Simulation summary

At the HSE06 (partly with r2SCAN force constants) + T-matrix and Boltzmann transport level, an Au interstitial in 3C-SiC (F-43m) (q = +1, defect density 1×10²⁰ cm⁻³, without phonon-carrier scattering) (remark: the same calculation in r2SCAN missed its lab check on dopants that give free carriers; the defect's scattering is probably a little low; from a small supercell, whose images affect the defect strongly) shows a phononic thermal conductivity kph at 200 K of 151 W m⁻¹ K⁻¹, a phononic thermal conductivity kph at 400 K of 116 W m⁻¹ K⁻¹ and a phononic thermal conductivity kph at 600 K of 93.2 W m⁻¹ K⁻¹. At the HSE06 (partly with r2SCAN force constants) + T-matrix and Boltzmann transport level, a P atom occupying a Si lattice site in β-Si3N4 (P6_3/m) (defect charge -1, off-center P resembling an interstitial next to a vacancy, scattering by free carriers excluded, 1e20 defects per cm³, mean over crystal directions) (remark: the same calculation in r2SCAN missed its lab check on dopants that give free carriers; the defect's scattering is probably a little low; this method makes the pure crystal's conductivity far too high) shows a phononic thermal conductivity kph at 200 K of 169 W m⁻¹ K⁻¹, a phononic thermal conductivity kph at 400 K of 85.7 W m⁻¹ K⁻¹ and a phononic thermal conductivity kph at 600 K of 58.6 W m⁻¹ K⁻¹. At the r2SCAN + T-matrix and Boltzmann transport level, a Fe interstitial in cubic diamond (C) (q = -1, S = 1/2, n_def = 1 × 10²⁰ cm⁻³, no scattering by free electrons or holes) (remark: this method missed its lab check on dopants that give free carriers; leaves out scattering by the defect's spin or reorientation; rough, as its spin state depends on the k-points) shows a phononic thermal conductivity kph at 200 K of 336 W m⁻¹ K⁻¹, a phononic thermal conductivity kph at 400 K of 257 W m⁻¹ K⁻¹ and a phononic thermal conductivity kph at 600 K of 257 W m⁻¹ K⁻¹. At the r2SCAN + T-matrix and Boltzmann transport level, W on Al's site in zinc-blende AlAs (F-43m) (charge +1, 2 unpaired electrons, no free-carrier scattering, 1e20 defects/cm³) (remark: this method missed its lab check on dopants that give free carriers; the defect's scattering is probably a little low; leaves out scattering by the defect's spin or reorientation) shows a phononic thermal conductivity kph at 200 K of 40.0 W m⁻¹ K⁻¹, a phononic thermal conductivity kph at 400 K of 25.0 W m⁻¹ K⁻¹ and a phononic thermal conductivity kph at 600 K of 18.5 W m⁻¹ K⁻¹. According to PBEsol (partly with r2SCAN force constants) + T-matrix and Boltzmann transport, a Fe interstitial in AlN (charge state +2, free-carrier scattering neglected, defect concentration 1 × 10²⁰ cm⁻³, directionally averaged) (remark: the same calculation in r2SCAN missed its lab check on dopants that give free carriers; the defect's scattering is probably a little low) has a phononic thermal conductivity kph at 200 K of 225 W m⁻¹ K⁻¹, a phononic thermal conductivity kph at 400 K of 120 W m⁻¹ K⁻¹ and a phononic thermal conductivity kph at 600 K of 83.8 W m⁻¹ K⁻¹. At the HSE06 (partly with r2SCAN force constants) + T-matrix and Boltzmann transport level, a vacancy on B's site in cubic BAs (F-43m) (charge -3, no free-carrier scattering, 1e20 defects/cm³) (remark: the same calculation in r2SCAN missed its lab check on dopants that give free carriers; from a small supercell, whose images affect the defect strongly; a lower structure may have been missed; this charge state may not be the stable one) shows a phononic thermal conductivity kph at 200 K of 167 W m⁻¹ K⁻¹, a phononic thermal conductivity kph at 400 K of 98.1 W m⁻¹ K⁻¹ and a phononic thermal conductivity kph at 600 K of 77.4 W m⁻¹ K⁻¹. At the r2SCAN + T-matrix and Boltzmann transport level, a F interstitial in MgO (q = -1, defect density 1×10²⁰ cm⁻³, without phonon-carrier scattering) (remark: this method missed its lab check on dopants that give free carriers; the defect's scattering is probably a little low; may not be converged in the phonon mesh) shows a phononic thermal conductivity kph at 200 K of 48.2 W m⁻¹ K⁻¹, a phononic thermal conductivity kph at 400 K of 27.9 W m⁻¹ K⁻¹ and a phononic thermal conductivity kph at 600 K of 19.1 W m⁻¹ K⁻¹. According to r2SCAN + T-matrix and Boltzmann transport, B on Si's site in diamond cubic Si (Fd-3m) (charge -1, no free-carrier scattering, 1e20 defects/cm³) (remark: this method missed its lab check on dopants that give free carriers) has a phononic thermal conductivity kph at 200 K of 217 W m⁻¹ K⁻¹, a phononic thermal conductivity kph at 400 K of 93.5 W m⁻¹ K⁻¹ and a phononic thermal conductivity kph at 600 K of 60.1 W m⁻¹ K⁻¹. According to HSE06 (partly with r2SCAN force constants) + T-matrix and Boltzmann transport, a Li interstitial in zinc blende GeSi (modeled as ordered, q = +1 defects at 1E20/cm³, no phonon scattering by electrons or holes) (remark: the same calculation in r2SCAN missed its lab check on dopants that give free carriers; the real, disordered material conducts heat much less well) has a phononic thermal conductivity kph at 200 K of 167 W m⁻¹ K⁻¹, a phononic thermal conductivity kph at 400 K of 84.7 W m⁻¹ K⁻¹ and a phononic thermal conductivity kph at 600 K of 57.0 W m⁻¹ K⁻¹. At the HSE06 (partly with r2SCAN force constants) + T-matrix and Boltzmann transport level, La on Ga's site in β-Ga2O3 (C2/m) (octahedral Ga site, neutral, 1e20 defects/cm³, averaged over directions) (remark: the same calculation in r2SCAN missed its lab check) shows a phononic thermal conductivity kph at 200 K of 16.7 W m⁻¹ K⁻¹, a phononic thermal conductivity kph at 400 K of 9.02 W m⁻¹ K⁻¹ and a phononic thermal conductivity kph at 600 K of 6.36 W m⁻¹ K⁻¹. At the HSE06 (partly with r2SCAN force constants) + T-matrix and Boltzmann transport level, a H interstitial in BN (F-43m) (q = -1, defect density 1×10²⁰ cm⁻³, without phonon-carrier scattering) (remark: the same calculation in r2SCAN missed its lab check on dopants that give free carriers; the defect's scattering is probably a little low) shows a phononic thermal conductivity kph at 200 K of 931 W m⁻¹ K⁻¹, a phononic thermal conductivity kph at 400 K of 370 W m⁻¹ K⁻¹ and a phononic thermal conductivity kph at 600 K of 295 W m⁻¹ K⁻¹. According to PBEsol (partly with r2SCAN force constants) + T-matrix and Boltzmann transport, a Mg atom occupying an Al lattice site in zinc blende AlP (F-43m) (q = -1, defect density 1×10²⁰ cm⁻³, without phonon-carrier scattering) (remark: the same calculation in r2SCAN missed its lab check on dopants that give free carriers; the defect's scattering is probably a little low) has a phononic thermal conductivity kph at 200 K of 96.9 W m⁻¹ K⁻¹, a phononic thermal conductivity kph at 400 K of 45.3 W m⁻¹ K⁻¹ and a phononic thermal conductivity kph at 600 K of 29.4 W m⁻¹ K⁻¹. According to r2SCAN + Boltzmann transport (3- and 4-phonon and isotope scattering), InAs (remark: the host's gap nearly or wholly closes in this functional; only informally compared with measurements) has a phononic thermal conductivity kph at 200 K of 41.0 W m⁻¹ K⁻¹, a phononic thermal conductivity kph at 300 K of 24.2 W m⁻¹ K⁻¹, a phononic thermal conductivity kph at 400 K of 16.7 W m⁻¹ K⁻¹ and a phononic thermal conductivity kph at 600 K of 9.86 W m⁻¹ K⁻¹. Experiment gives it a thermal conductivity of 27.3 W/(m K) (cubic, 300 K). At the r2SCAN + T-matrix and Boltzmann transport level, an O atom occupying a N lattice site in GaN (charge state +1, free-carrier scattering neglected, defect concentration 1 × 10²⁰ cm⁻³, directionally averaged) (remark: this method missed its lab check on dopants that give free carriers; the defect's scattering is probably a little low) shows a phononic thermal conductivity kph at 200 K of 320 W m⁻¹ K⁻¹, a phononic thermal conductivity kph at 400 K of 144 W m⁻¹ K⁻¹ and a phononic thermal conductivity kph at 600 K of 94.0 W m⁻¹ K⁻¹. According to r2SCAN + T-matrix and Boltzmann transport, an As atom occupying a Ga lattice site in ZnInGaO4 (R3m) (ordered host, defect charge +2, defect density 1E20/cm³, carrier scattering of phonons omitted, direction-averaged) (remark: this method missed its lab check on dopants that give free carriers; the defect's scattering is probably a little low; the real, disordered material conducts heat much less well) has a phononic thermal conductivity kph at 200 K of 37.3 W m⁻¹ K⁻¹, a phononic thermal conductivity kph at 400 K of 16.0 W m⁻¹ K⁻¹ and a phononic thermal conductivity kph at 600 K of 10.3 W m⁻¹ K⁻¹. According to HSE06 (partly with r2SCAN force constants) + T-matrix and Boltzmann transport, As on Al's site in AlSb (F-43m) (neutral, 1e20 defects/cm³) (remark: the same calculation in r2SCAN missed its lab check; from a small supercell, whose images affect the defect strongly) has a phononic thermal conductivity kph at 200 K of 25.9 W m⁻¹ K⁻¹, a phononic thermal conductivity kph at 400 K of 16.9 W m⁻¹ K⁻¹ and a phononic thermal conductivity kph at 600 K of 12.6 W m⁻¹ K⁻¹.